Computed values

According to r2SCAN meta-GGA, BiCrO₅Ti [C2/m, #12] has a max. atomic spin moment m_s of 2.830 μB.